Computed values

## amorphous HfO2 with 6.7 OH per nm², then with OH replaced by Br at 6.7 per nm², recoil ejection of HfBr2 from the surface, centre-of-mass kick of 11.31 eV on HfBr2 along the outward normal, anchored by 2 Hf-O and 1 Hf-Br bonds, Hf 2.07 Å under the highest atom, 1.19 nm² cell, 0 K, one trajectory, fragment defined as the kicked atoms plus attached ligands, excluding any that came off
r²SCAN molecular dynamics results
remark: may be off, as the trajectory didn't conserve energy well; a learned potential made the glass
magnetic moment within the departing fragment's atomic spheres at 23.04 fs: 0.00 Bohr magnetons
magnetic moment within the departing fragment's atomic spheres at 43.92 fs: 0.00 Bohr magnetons
magnetic moment within the departing fragment's atomic spheres at 67.82 fs: 0.00 Bohr magnetons
magnetic moment within the departing fragment's atomic spheres at 94.31 fs: 0.00 Bohr magnetons
magnetic moment within the departing fragment's atomic spheres at 124.06 fs: 0.00 Bohr magnetons
magnetic moment within the departing fragment's atomic spheres at 158.27 fs: 0.00 Bohr magnetons